{"formula": "CrMoN2", "sg": "R-3m", "xc": "SevenNet-0 (machine-learned potential)", "remark": "not the ground state", "second-order elastic constant C44 [GPa]": 96.47, "ν_VRH": 0.374, "longitudinal wave speed c_L in a polycrystal [km s⁻¹]": 5.910, "polycrystalline transverse sound velocity [km s⁻¹]": 2.647, "Θ_D (elastic) [K]": 422.1}
{"formula": "Si3 Sn1", "sg": "#115", "case": "+2.25% uniaxial strain along [110]", "xc": "revPBE", "atomic volume [Å^3/atom]": 25}
{"formula": "Mo1 Se3 Te1 W1", "sg": "#156", "case": "-1% biaxial strain in the (0001) plane", "xc": "PBE+D3(BJ)", "conduction-band effective mass [m₀]": 0.51}
{"formula": "In6GaPAs6", "sg": "Imm2", "xc": "LDA", "atomic volume [Å^3/atom]": 26}
{"formula": "AgGaTe2", "sg": "I-42d", "xc": "PET-OMat-S (machine-learned potential)", "G_Hill [GPa]": 15.78, "VRH Young's modulus [GPa]": 41.83, "second-order elastic constant C11 [GPa]": 54.67, "second-order elastic constant C12 [GPa]": 34.24, "second-order elastic constant C13 [GPa]": 33.16, "second-order elastic constant C33 [GPa]": 49.48}
{"formula": "α-Si3N4", "case": "-0.5% uniaxial strain along [0001]", "measured": "Si3N4 (amorphous): electron mass = 0.5 m_e (film, approximate value)", "xc": "GGA-PBEsol", "conduction-band effective mass [m₀]": 0.68}
{"formula": "Ni1 O1", "sg": "#31", "case": "on the lattice of SnO", "measured": "unstrained Ni1 O1 (Fm-3m): ordered moment = 1.8 μB (for Ni, neutron diffraction)", "xc": "rVV10", "electronic density of states near the Fermi level (within about 0.4 eV) [states/eV per atom]": 1.196, "spin polarisation of the electronic states near the Fermi level [%]": 7.08, "largest single-site spin moment (m_max) [μ_B]": 0.131}
{"formula": "Co6 Ge6 Zr1", "sg": "#191", "case": "-1.5% biaxial strain in the (0001) plane", "xc": "GGA-PBE", "electronic density of states near the Fermi level (within about 0.4 eV) [states/eV per atom]": 0.756, "strain energy per atom [meV per atom]": 6.523, "average in-plane stress (σ_xx + σ_yy)/2 (tensile > 0) [GPa]": -5.252}
{"formula": "As2 Ba1 Ca2", "sg": "#164", "xc": "LDA", "atomic volume [Å^3/atom]": 31}
{"formula": "N5 Sc3 Y2", "sg": "#166", "xc": "PET-OMAD-S (machine-learned potential)", "second-order elastic constant C44 [GPa]": 146.6}
{"formula": "wurtzite SiGe", "case": "-1.5% uniaxial strain along [11-20]", "xc": "GGA-PBE", "lattice constant a [Å]": 3.937, "unit-cell parameter c [Å]": 6.515, "ρ_calc [g/cm3]": 3.861, "average distance from each atom to its closest neighbor [Å]": 2.404, "minimum first-shell distance around Si [Å]": 2.404, "longest Si–X distance (X = first-shell neighbor) [Å]": 2.432}
{"formula": "Ba1 Ca1 I1 N1", "sg": "#25", "xc": "GGA-PBEsol", "lowest Γ-point phonon frequency excluding acoustic modes (imaginary reported as negative) [cm⁻¹]": -28.44}
{"formula": "GaAl2BN4", "sg": "Pm", "case": "at 3 GPa", "xc": "PET-OMat-S (machine-learned potential)", "atomic volume [Å^3/atom]": 10}
{"formula": "Au4CuIn2Sn", "sg": "Pmm2", "case": "at 8 GPa", "xc": "r²SCAN", "lattice constant a [Å]": 3.302, "b lattice parameter [Å]": 4.301, "unit-cell parameter c [Å]": 10.41, "ρ_calc [g/cm3]": 13.47, "average distance from each atom to its closest neighbor [Å]": 2.717, "minimum first-shell distance around In [Å]": 2.598}
{"formula": "wurtzite AlSb", "measured": "AlSb (F-43m): bulk modulus = 59.2 GPa (298 K, adiabatic)", "xc": "AM05", "bulk modulus B [GPa]": 52}
{"formula": "C2 Mn6 Pt1 Ru1", "sg": "#123", "xc": "LDA", "remark": "doubtful", "electronic density of states near the Fermi level (within about 0.2 eV) [states/eV per atom]": 1.045, "spin polarisation of the electronic states near the Fermi level [%]": -9.31, "largest single-site spin moment (m_max) [μ_B]": 2.507}